We ran r2SCAN+rVV10 on SnPdF8 (space group C2/m, monoclinic) and found that its ρ is 5.04 g cm⁻³, its decomposition energy (negative if stable) is 57 meV per atom and its cohesive energy Ec is 3.47 eV/atom.

When Cl|Si4|NC at +2% strain with 24.5×10¹² holes per cm² is calculated with Quantum ESPRESSO (PBE, charged gate), the bandgap Stark shift is -27 meV.

We ran PBE on a B2 OsHf(211) slab and found that its surface formation energy is 2.78 J/m2.

When Si: the Si(001) surface with 1 B, 1 Ge and 1 Si added, structure f7d74c is calculated with our DFT code (PBEsol), the energy relative to the starting structure is 0.26 eV.

When a Cu3La2CaSi3(0001) slab (space group P-6m2, hexagonal) is calculated with r2SCAN, the workfunction is 1.78 eV.

We ran r2SCAN+rVV10 on an AlAg2Sc(110) slab (space group Fm-3m, cubic) and found that its workfunction is 4.05 eV.

When a Pd3CsTe2(0001) slab (space group R-3m, rhombohedral) is calculated with r2SCAN+rVV10, the surface formation energy is 0.21 J/m2.

We ran PBEsol on 1.05 µm of AlP, doped to 1e15 cm⁻³ and found that its excess energy over the binary phases is 0.0 meV per atom.